| formula | symmetry | system | theory | remark | result |
|---|---|---|---|---|---|
| rock salt RbH | - | under biaxial strain of +0.75% in the (001) plane | PET-MAD-S 1.6 (machine-learned potential) | - | energy difference ΔE with respect to the unstrained lattice 0.333 meV/atom; mean in-plane stress (negative in compression) 0.254 GPa |
| Cd3HgZn2Se6 | P3m1 | under biaxial strain of +1.5% in the (0001) plane | Stillinger-Weber (force field) | - | energy difference ΔE with respect to the unstrained lattice 4.260 meV/atom; mean in-plane stress (negative in compression) 1.725 GPa |
| SnSi2 | P3m1 | under biaxial strain of -2.4% in the (0001) plane | CHGNet 0.3.0 (machine-learned potential) | doubtful: it relaxed to a cell whose proportions differ from the given one's by over 8% | energy difference ΔE with respect to the unstrained lattice 6.402 meV/atom; mean in-plane stress (negative in compression) -1.559 GPa |
| Al3P2As | P3m1 | [0001] axis strained uniaxially by -1.5% | MS2 | - | energy difference ΔE with respect to the unstrained lattice 2.373 meV/atom; σ_uniaxial (tensile > 0) -2.333 GPa |
| Ge2Si3C5 | P3m1 | +3% biaxial strain in the (0001) plane, other dimensions held | PBE | - | energy difference ΔE with respect to the unstrained lattice 30.72 meV/atom; mean in-plane stress (negative in compression) 13.84 GPa |
| Ge3Si3N8 | Pm | under biaxial strain of -1.5% in the (001) plane | r2SCAN | - | energy difference ΔE with respect to the unstrained lattice 7.172 meV/atom; mean in-plane stress (negative in compression) -6.685 GPa |
| Bi2FeAlO6 | R3 | [0001] axis strained uniaxially by -1% | MACE-MPA-0 (machine-learned potential) | not the ground state | energy difference ΔE with respect to the unstrained lattice 0.601 meV/atom; σ_uniaxial (tensile > 0) -1.559 GPa |
| AlIn3O6 | R3 | under biaxial strain of -1% in the (10-10) plane | PET-OMAD-S (machine-learned potential) | - | energy difference ΔE with respect to the unstrained lattice 1.987 meV/atom; mean in-plane stress (negative in compression) -2.770 GPa |
| Zn2PBr | R3m | +2.25% shear strain between [11-20] and [1-100] | vdW-DF-cx | - | energy difference ΔE with respect to the unstrained lattice 1.016 meV/atom; stress in shear 0.611 GPa |
| CaCO3 | Ama2 | +2% biaxial strain parallel to (001), zero out-of-plane strain | PBE | - | energy difference ΔE with respect to the unstrained lattice 3.937 meV/atom; mean in-plane stress (negative in compression) 2.804 GPa |
| VGe2As | - | 2D form, strained -1% along both in-plane axes | MACE-MPA-0 (machine-learned potential) | - | energy difference ΔE with respect to the unstrained lattice 0.906 meV/atom; mean normal membrane stress (tension positive) -0.448 N/m |
| InGaAl2O6 | Cm | +3% biaxial strain parallel to (100), zero out-of-plane strain | SevenNet-l3i5 (machine-learned potential) | - | energy difference ΔE with respect to the unstrained lattice 23.00 meV/atom; mean in-plane stress (negative in compression) 10.31 GPa |
| B3Sb2As | Imm2 | under biaxial strain of -1.5% in the (001) plane | MACE-MPA-0 (machine-learned potential) | - | energy difference ΔE with respect to the unstrained lattice 3.705 meV/atom; mean in-plane stress (negative in compression) -2.352 GPa |
| 3R-WS2 | R3m | applied [1-100]–[0001] shear of +2.4% | GFN1-xTB (tight binding) | - | energy difference ΔE with respect to the unstrained lattice 0.480 meV/atom; stress in shear 0.386 GPa |
| FePtNi6 | P4/mmm | under biaxial strain of -1% in the (110) plane | EAM (force field) | - | energy difference ΔE with respect to the unstrained lattice 2.248 meV/atom; mean in-plane stress (negative in compression) -3.259 GPa |
| Hf2Zr2CN3 | R-3m | +3% biaxial strain parallel to (0001), zero out-of-plane strain | PET-OMat-S (machine-learned potential) | - | energy difference ΔE with respect to the unstrained lattice 36.16 meV/atom; mean in-plane stress (negative in compression) 15.06 GPa |
| Ti3Co3Ge2Si | P-6 | under biaxial strain of +1% in the (0001) plane | SevenNet-0 (machine-learned potential) | - | energy difference ΔE with respect to the unstrained lattice 1.198 meV/atom; mean in-plane stress (negative in compression) 1.350 GPa |
| MgGeN2 | P3m1 | [0001] axis strained uniaxially by +1.5% | r2SCAN | - | energy difference ΔE with respect to the unstrained lattice 2.147 meV/atom; σ_uniaxial (tensile > 0) 4.016 GPa |
| 18R-ZnS | - | under biaxial strain of +1% in the (0001) plane | Stillinger-Weber (force field) | - | energy difference ΔE with respect to the unstrained lattice 1.154 meV/atom; mean in-plane stress (negative in compression) 0.921 GPa |
| rock salt TlBr | - | [001] axis strained uniaxially by +2.4% | PET-OMAD-S (machine-learned potential) | - | energy difference ΔE with respect to the unstrained lattice 2.654 meV/atom; σ_uniaxial (tensile > 0) 0.940 GPa |
| In3GaN4 | Pm | +2% biaxial strain parallel to (001), zero out-of-plane strain | GFN1-xTB (tight binding) | - | energy difference ΔE with respect to the unstrained lattice 7.350 meV/atom; mean in-plane stress (negative in compression) 3.478 GPa |
| W4GaS8 | F-43m | under biaxial strain of -0.75% in the (001) plane | PBE | - | energy difference ΔE with respect to the unstrained lattice 1.121 meV/atom; mean in-plane stress (negative in compression) -1.290 GPa |
| Mg3PAs | Pmm2 | under biaxial strain of +1.5% in the (010) plane | PBEsol | - | energy difference ΔE with respect to the unstrained lattice 3.243 meV/atom; mean in-plane stress (negative in compression) 1.504 GPa |
| InS | - | sheet, +0.75% biaxial strain in its plane | PBEsol | - | energy difference ΔE with respect to the unstrained lattice 0.818 meV/atom; mean normal membrane stress (tension positive) 0.590 N/m |
| PtS2 | P-3m1 | under biaxial strain of -1.6% in the (0001) plane | PET-MAD-S 1.6+D3(BJ) (machine-learned potential) | doubtful: it relaxed to a cell whose proportions differ from the given one's by over 8% | energy difference ΔE with respect to the unstrained lattice 5.449 meV/atom; mean in-plane stress (negative in compression) -2.935 GPa |
| PtNi5Si3 | Amm2 | under biaxial strain of -2.4% in the (001) plane | PET-OMat-S (machine-learned potential) | doubtful: it relaxed to a cell whose proportions differ from the given one's by over 8% | energy difference ΔE with respect to the unstrained lattice 9.873 meV/atom; mean in-plane stress (negative in compression) -4.987 GPa |
| C36 TiCo2 | P63/mmc | +2% uniaxial strain along [0001] | SevenNet-l3i5 (machine-learned potential) | - | energy difference ΔE with respect to the unstrained lattice 2.822 meV/atom; σ_uniaxial (tensile > 0) 3.692 GPa |
| PtNi3Si4 | Pm | under biaxial strain of -0.75% in the (001) plane | SevenNet-l3i5 (machine-learned potential) | - | energy difference ΔE with respect to the unstrained lattice 0.863 meV/atom; mean in-plane stress (negative in compression) -1.454 GPa |
| MgAl | R-3m | [1-100] axis strained uniaxially by -1% | PET-OMat-S (machine-learned potential) | - | energy difference ΔE with respect to the unstrained lattice 0.461 meV/atom; σ_uniaxial (tensile > 0) -0.771 GPa |
| hexagonal close-packed Rh | - | [11-20] axis strained uniaxially by +0.8% | PET-OMat-S (machine-learned potential) | - | energy difference ΔE with respect to the unstrained lattice 0.885 meV/atom; σ_uniaxial (tensile > 0) 2.482 GPa |
| GaAl2B2N5 | R3m | [0001] axis strained uniaxially by -3.6% | SevenNet-l3i5 (machine-learned potential) | - | energy difference ΔE with respect to the unstrained lattice 19.68 meV/atom; σ_uniaxial (tensile > 0) -19.53 GPa |
| R8 Si | R-3 | -0.5% biaxial strain in the (0001) plane | SCC-DFTB (tight binding) | - | energy difference ΔE with respect to the unstrained lattice 0.598 meV/atom; mean in-plane stress (negative in compression) -1.055 GPa |